First-principles data

DFT-HSE06 predicts that the BiInPd2Ti2(2 1 1) surface in I-42d, No. 122 (terminated by Pd over TiBi and Pd, from the bulk band edges) has an ionization potential of 4.49 eV.
DFT-HSE06 gives the AsCaCu(10-11) surface in P63/mmc, No. 194 (terminated by a half layer of Ca over Cu, from the bulk band edges) an ionization potential of 2.43 eV.
DFT-HSE06 gives the ordered Hf0.875Zr0.125O2(0 0 1) surface in I-4m2, No. 119 (terminated by 4 O over Hf3Zr, from the bulk band edges) an ionization potential of 9.03 eV.
DFT-r2SCAN gives the disodium tetrachloropalladate(0 0 1) surface in P4/ncc, No. 130 (terminated by PdCl4 over 4 Na, from the bulk band edges) an ionization potential of 6.92 eV.